DFT results

Q: What does HSE06+D3(BJ) give for Sb substituting for Te (site 1 of 2) in Pt5S2Se6Te2 (P1) (1 in 4)?
A: The substitution energy is 0.01 eV.

Task: estimate the PBEsol result for a substitutional Ge impurity at the Ga site (Ge_Ga) (site 3 of 3) in monoclinic Al₃Ga₃P₄As₂ (#8) (substituted fraction x = 1/9).
Answer: substitution energy 1.39 eV

Task: estimate the PBEsol result for a substitutional Bi impurity at the Si site (Bi_Si) in monoclinic TiZnSiO₅ (#9) (substituted fraction x = 1/4).
Answer: substitution energy 7.43 eV

Task: estimate the r2SCAN+SOC result for a substitutional Sc impurity at the Ti site (Sc_Ti) in tetragonal TiZr₂Si₂ (#127) (substituted fraction x = 1/6).
Answer: substitution energy 0.13 eV

Task: estimate the MACE-MPA-0 (machine-learned potential) result for O substituting for N (next to 1 Li, 1 Nb and 4 Sc) in LiSc2NbN4 (Fmm2) (1 in 16).
Answer: substitution energy -3.45 eV

Q: What does HSE06 give for a substitutional Al impurity at the Sn site (Al_Sn) (site 1 of 2) in trigonal Pt₂Sn₂HfS₁₀ (#156) (substituted fraction x = 1/6) (remark: doubtful: it includes the strain energy of another functional's geometry)?
A: The substitution energy is -0.41 eV.

Task: estimate the LDA result for a substitutional Ge impurity at the Ga site (Ge_Ga) in rhombohedral Al₂GaBAs₄ (#160) (substituted fraction x = 1/4) (remark: doubtful: it includes the strain energy of another functional's geometry).
Answer: substitution energy 1.23 eV

Task: estimate the PBEsol result for Ca substituting for Sn in Cu2ZnSnS4 (I-42m) (1 in 4).
Answer: substitution energy -1.51 eV

Q: What does PBEsol give for a substitutional Mo impurity at the Mn site (Mo_Mn) in tetragonal MnCrV₂ (#123) (substituted fraction x = 1/8)?
A: The substitution energy is 0.78 eV.

Task: estimate the AM05 result for a substitutional Te impurity at the P site (Te_P) (next to 4 Al) in monoclinic Al₃In₂P₂As₃ (#8) (substituted fraction x = 1/6) (remark: doubtful: it includes the strain energy of another functional's geometry).
Answer: substitution energy 1.04 eV

Q: What does WC give for a substitutional Zn impurity at the Ga site (Zn_Ga) (next to 1 Ga and 3 Te) in a sheet of ordered GaTe₀.₅S₀.₅ (substituted fraction x = 1/18) (remark: doubtful: it includes the strain energy of another functional's geometry)?
A: The substitution energy is 0.67 eV.

Task: estimate the SevenNet-0+D3(BJ) (machine-learned potential) result for a substitutional I impurity at the Se site (I_Se) (site 1 of 5) in triclinic ZrHf₃S₃Se₅ (#1) (substituted fraction x = 1/10).
Answer: substitution energy -0.02 eV

Q: What does LDA give for a substitutional Sn impurity at the Ga site (Sn_Ga) (12-fold site) in tetragonal Ga₆Ag (#123) (substituted fraction x = 1/24)?
A: The substitution energy is 0.33 eV.

Task: estimate the PBEsol result for a substitutional Pb impurity at the Al site (Pb_Al) in orthorhombic AlHf₃N (#63) (substituted fraction x = 1/6).
Answer: substitution energy 0.82 eV

Task: estimate the r2SCAN+D3(BJ) result for a substitutional Sb impurity at the S site (Sb_S) (next to 1 Hf and 2 Zr) in trigonal Zr₃HfS₄Se₄ (#143) (substituted fraction x = 1/12).
Answer: substitution energy 3.44 eV

Q: What does MACE-MPA-0 (machine-learned potential) give for Nb substituting for Ta in TaRhSi (Pnma) (1 in 8)?
A: The substitution energy is -0.13 eV.

Q: What does AM05 give for Rh substituting for Nb in fergusonite YNbO4 (C2/c) (1 in 4) (remark: doubtful: it includes the strain energy of another functional's geometry)?
A: The substitution energy is 8.94 eV.

Q: What does PET-OMat-S (machine-learned potential) give for a substitutional Cu impurity at the Co site (Cu_Co) in monoclinic CoCa₂C₂N₂ (#15) (substituted fraction x = 1/4)?
A: The substitution energy is 1.87 eV.

Task: estimate the PBEsol result for a substitutional Hg impurity at the Zn site (Hg_Zn) (next to 2 Se and 2 Te) in orthorhombic Zn₄SSe₂Te (#38) (substituted fraction x = 1/16).
Answer: substitution energy 1.15 eV

Q: What does r2SCAN+rVV10 give for a substitutional Ga impurity at the Si site (Ga_Si) in orthorhombic Cu₂MgSiS₄ (#31) (substituted fraction x = 1/4)?
A: The substitution energy is 0.37 eV.

Q: What does PBEsol give for a substitutional Zn impurity at the Cu site (Zn_Cu) in tetragonal CuCs₅O₂Te (#123) (substituted fraction x = 1/4)?
A: The substitution energy is 0.14 eV.

Q: What does HSE06 give for a substitutional Au impurity at the Pt site (Au_Pt) in rhombohedral NiPtHf₂Si₂ (#160) (substituted fraction x = 1/4)?
A: The substitution energy is 2.60 eV.

Q: What does PET-OMat-S (machine-learned potential) give for a substitutional Zn impurity at the Cu site (Zn_Cu) in tetragonal Al₂CuNiPt₂Ti₂ (#115) (substituted fraction x = 1/4)?
A: The substitution energy is 0.10 eV.

Task: estimate the r²SCAN result for a substitutional Hf impurity at the La site (Hf_La) in monoclinic PtRh₂LaB (#10) (substituted fraction x = 1/6).
Answer: substitution energy 0.18 eV